Calculations on tetragonal Zr2N (P42/mnm, No. 136) (at the lattice parameters of Ti2N) with HISS yield a density of states N(E) averaged over approximately E_F ± 0.2 eV of 0.399 states/eV per atom.

Calculations on In3AuBi4 (I-42m) with rev-vdW-DF2 yield a density of states N(E) averaged over approximately E_F ± 0.2 eV of 0.526 states/eV per atom.

Calculations on cubic CaMgZnAl (F-43m, No. 216) (under 1.5 GPa) with MS-B86bl yield a density of states N(E) averaged over approximately E_F ± 0.2 eV of 0.294 states/eV per atom and a mean Fermi velocity ⟨v_F⟩ of 9.649 10⁵ m/s.

Calculations on hexagonal BaZnGa (P-6m2, No. 187) with WC yield a density of states N(E) averaged over approximately E_F ± 0.2 eV of 0.919 states/eV per atom and a mean Fermi velocity ⟨v_F⟩ of 3.686 10⁵ m/s.

With r2SCAN, we obtain for tetragonal VRh (P4/mmm, No. 123) a density of states N(E) averaged over approximately E_F ± 0.2 eV of 1.044 states/eV per atom and a mean Fermi velocity ⟨v_F⟩ of 4.542 10⁵ m/s.

Calculations on Zr6PtIn (Pm-3) with HSE12 yield a density of states N(E) averaged over approximately E_F ± 0.2 eV of 0.709 states/eV per atom, a Voigt–Reuss–Hill shear modulus of 53.04 GPa, a modulus of elasticity (Hill average) of 138.8 GPa, a stiffness matrix element C11 of 225.0 GPa, a stiffness matrix element C12 of 68.73 GPa and a stiffness matrix element C44 of 40.73 GPa.

Calculations on tetragonal ScZrRh2 (P4/mmm, No. 123) with PBEsol yield a density of states N(E) averaged over approximately E_F ± 0.2 eV of 0.762 states/eV per atom, a ħω_p (directional average) of 5.537 eV, an intraband plasma frequency ω_p (E ∥ ab) of 5.336 eV, a c-axis Drude plasma frequency of 5.919 eV, a bulk resistivity × MFP, directional mean of 8.768 10⁻¹⁶ Ω m² and a ρ_0λ within the basal plane of 9.123 10⁻¹⁶ Ω m².

With LDA, we obtain for tetragonal PtZn2In (I-4m2, No. 119) (at the lattice parameters of PtAu2In) a density of states N(E) averaged over approximately E_F ± 0.2 eV of 0.308 states/eV per atom and a mean Fermi velocity ⟨v_F⟩ of 7.950 10⁵ m/s.